crystal & symmetry & case & theory & remark & result \\
\hline
SnO & P4/nmm & H migration by the interstitial mechanism, tetragonal, charge +1 & r2SCAN & - & migration energy in the (0 0 1) plane 0.40 eV; three-dimensional diffusion barrier (upper limit) 0.84 eV \\
InP & - & Tiᵢ diffusion, 2+ charge state, unpaired electrons: 2 & r2SCAN & - & Em (3D) 1.15 eV \\
rock-salt LiI & - & migration of the lithium vacancy, 1- charge state & RPA+ on HSE06's orbitals & - & migration barrier for a nearest-neighbor hop of 4.26 Å 0.27 eV \\
GaAs & - & gallium-vacancy-assisted migration of gallium-site germanium, 2- charge state & CCSD(T) embedded in RPA+ & HSE06's gap at that k-point is only 0.36 eV in one structure, and the RPA is unsure at small gaps; The program warned of embedding_orbital_count_uncertain; this method missed its lab check & Em (3D) 2.33 eV \\
GaP & - & Ruᵢ diffusion, neutral charge state, unpaired electrons: 2 & RPA+ on HSE06's orbitals & - & Em (3D) 0.93 eV \\
θ-Al₂O₃ & C2/m, monoclinic & Caᵢ diffusion, 2+ charge state & r2SCAN & - & barrier to migration in the [0 1 0] direction 0.92 eV; two-dimensional migration barrier ΔEm in the (0 0 1) plane (upper limit) 2.81 eV; three-dimensional diffusion barrier (upper limit) 3.22 eV \\
AlN & - & Co migration by the interstitial mechanism, wurtzite, charge +1, unpaired electrons: 2 & HSE06 & this method missed its lab check & diffusion barrier in the (0 0 1) plane 1.60 eV \\
bixbyite Y₂O₃ & Ia3̄, cubic & Znᵢ diffusion, 2+ charge state & r2SCAN & - & Em (3D) 0.72 eV \\
3C-SiC & F4̄3m, cubic & silicon-vacancy-assisted migration of silicon-site aluminum, 2- charge state, unpaired electrons: 3 & HSE06 & The lowest form has the vacancy as far from the guest as the definition allows, so they may repel, and be kept together only by the definition; If the spin changes on the way, to 1 unpaired electrons, the barrier in r2SCAN could be as low as 3.68 eV; If the spin changes on the way, to 1 unpaired electrons, the barrier in HSE06 could be as low as 3.61 eV & Em (3D) 3.87 eV; energy of the highest saddle point for an impurity jump 2.79 eV \\
bulk 2H-WS₂ & - & Liᵢ diffusion, 1+ charge state & CCSD(T) embedded in RPA+ & The program warned of gap_may_close; this method missed its lab check & diffusion barrier in the (0 0 1) plane 0.57 eV \\
TiO2 & I41/amd & As migration by the interstitial mechanism, anatase, charge +5 & HSE06 & - & Em (3D) 1.86 eV \\
zinc-blende ZnS & - & Beᵢ diffusion, 2+ charge state & RPA+ on HSE06's orbitals & this method missed its lab check & Em (3D) 1.38 eV \\
β-Ga₂O₃ & - & gallium-vacancy-assisted migration of gallium-site hafnium, 2- charge state & HSE06 & r2SCAN's barrier changed by -0.35 eV from the smaller supercell to the larger, so it may not be converged in the cell's size; r2SCAN's value in the smaller cell, where this and the later corrections are taken, differs from the larger cell's by 0.35 eV; this method missed its lab check & ΔEm ([0 1 0] direction) 2.55 eV \\
CdTe & - & Sᵢ diffusion, neutral charge state & RPA+ on HSE06's orbitals & The final single points moved r2SCAN's barrier by +0.14 eV, so it depends on the k-points, or on which electronic state a run finds; this method missed its lab check & Em (3D) 0.42 eV \\
orthorhombic BaDyCuTe₃ & Cmcm, orthorhombic & migration of the copper vacancy, ion charge: 1, path: the easiest & r2SCAN+rVV10 on a learned potential's paths & - & migration barrier Em 1.37 eV \\
cubic Mg₃CdTe₄ & P4̄3m, cubic & migration of the magnesium vacancy, ion charge: 2, path: the easiest & r2SCAN+rVV10 on a learned potential's paths & - & migration barrier Em 0.78 eV \\
cubic Y₂Mn₂O₇ & Fd3̄m, cubic & migration of the yttrium vacancy, ion charge: 3, path: the easiest & HSE06 on a learned potential's paths & - & migration barrier Em 2.81 eV \\
ordered zinc-blende InGaAs₂ & P4̄m2, tetragonal & Hᵢ diffusion, 1+ charge state & HSE06 & - & barrier to migration in the [0 1 0] direction 0.71 eV \\
ordered zinc-blende SiGe & - & Heᵢ diffusion, neutral charge state & r2SCAN & - & Em (3D) 0.72 eV \\
AlAs & - & Oᵢ diffusion, 2- charge state & HSE06 & - & Em (3D) 2.43 eV \\
BeO & P63mc & F migration by the vacancy mechanism, wurtzite, on O's site, paired with a vacancy of O, charge +3 & r2SCAN & The guest and the vacancy have formal charges of one sign, so they may repel, and be kept together only by the definition & migration energy in the (0 0 1) plane 2.23 eV; energy of the highest saddle point for an impurity jump 1.46 eV; three-dimensional diffusion barrier (upper limit) 2.51 eV \\
Zr3Zn3N & Fd-3m & Zn migration by the interstitial mechanism, path: the easiest & r2SCAN on a learned potential's paths & - & migration barrier Em 0.10 eV \\
rhombohedral LiTaO₃ & R3c, rhombohedral & Pᵢ diffusion, 5+ charge state & HSE06 & In r2SCAN a form with the displaced host atom further from the guest, or the host further rearranged, lies up to 1.1 eV below the lowest compact form; The lowest form's or the saddle's largest moves, in the smaller cell and then in HSE06, add up to over 0.8 Å, so HSE06's value is less sure & Em (3D) 2.45 eV \\
α-quartz GeO₂ & - & Heᵢ diffusion, neutral charge state & HSE06 & this method missed its lab check & ΔEm ([0 0 1] direction) 0.15 eV \\